{"compound": "ordered TiFe2Ga0.5Al0.5", "space_group": "P4/mmm, tetragonal", "method": "r2SCAN meta-GGA", "net spin moment [Bohr magnetons per atom]": 0.29}
{"compound": "SnUIn2Cl8", "space_group": "P-1, triclinic", "method": "r2SCAN+rVV10 shifted to the HSE06 gap", "RI (long-wavelength limit)": 2.00, "ε∞": 3.99, "n at 589 nm": 2.08, "Δn(λ → ∞)": 0.089, "optical birefringence at 589 nm": 0.118, "photon energy hν at the 1 per micron onset of direct absorption [eV]": 2.48}
{"compound": "Al6AuCuLa2", "space_group": "P4mm, tetragonal", "method": "r2SCAN meta-GGA", "worst-axis resistivity scaling figure of merit ρ0 × λ [×10⁻¹⁶ Ω m²]": 28.0}
{"compound": "Tc2LaC2", "space_group": "Fddd, orthorhombic", "method": "r2SCAN meta-GGA", "average interband ε₂ between 800 and 2500 nm": 29}